First-principles data

When orthorhombic AlIn₃O₄Cl₄ (Fmm2, No. 42) is calculated with SevenNet-0+D3(BJ) (machine-learned potential), the bulk modulus is 32 GPa.